Simulation summary

When the adsorbed product of the step O-H* + SiH2I2 → O-SiH2I* + HI on amorphous SiO2 with 4.1 OH groups/nm² (coverage = 0.69/nm2) is calculated with r²SCAN on r²SCAN+rVV10 geometries (remark: one small patch, and a learned potential made the glass; the surface is metastable, as it has a lower form; the product may have lower forms), the ΔE_vac (adsorbate-covered minus adsorbate-free surface) is 0.09 eV.

We ran hybrid DFT (HSE06) on Be on Hf's site in monoclinic HfO2 (P21/c) (net spin 1 μB at charge -1 and 0 μB at charge -2) (remark: it has rearranged away from the named sites; one charge is never the lowest (negative U); the host also self-traps holes; from an extrapolated curve; such barriers missed their lab check, and real ones can be far lower) and found that its hole capture barrier Eb (classical, CCD, initial charge state q = -2) is 0.01 eV and its Marcus barrier for hole capture in charge state -2 is 0.02 eV.

When CH3C(CH3)C(CH3)CH3* on Ru(10-11) is calculated with RPBE//rev-vdW-DF2 (remark: the same calculation in rev-vdW-DF2 missed its lab check), the chemisorption or physisorption energy (negative if bound) is 0.26 eV and the formation energy relative to CH4(g) and H2(g) is 5.49 eV.

When a neutral S atom interacting with a neutral Au atom in vacuum (lowest state found, E(AB) − E(A) − E(B)) is calculated with scalar-relativistic Hartree-Fock (remark: not checked against measurements), the pair interaction energy at an interatomic distance of 0.3 Å is 7422.8 eV, the pair interaction energy at an interatomic distance of 0.35 Å is 4993.0 eV, the pair interaction energy at an interatomic distance of 0.4 Å is 3469.2 eV, the pair interaction energy at an interatomic distance of 0.45 Å is 2458.5 eV, the pair interaction energy at an interatomic distance of 0.5 Å is 1779.5 eV and the pair interaction energy at an interatomic distance of 0.6 Å is 996.6 eV.